Calculated properties

- Ba2Au2CS (P-6m2), on the lattice of Ba2Ag2CS: DFT (r2SCAN) D(E) averaged from about 0.2 eV below to about 0.2 eV above EF 0.171 states/eV per atom